{"compound": "V2IrC", "space_group": "R3m", "system": "-0.5% uniaxial strain along [11-20]", "method": "PET-OMat-S (machine-learned potential)", "volume [Å³ per atom]": 11.6}
{"compound": "Cd4SSe3", "space_group": "Pm", "method": "HISS", "volume [Å³ per atom]": 27.6}
{"compound": "IF", "space_group": "Cmcm", "method": "HSE06+D3(BJ)", "volume [Å³ per atom]": 28.6}
{"compound": "Sc3BiSeTe5", "space_group": "Cm", "method": "rVV10", "volume [Å³ per atom]": 31.0}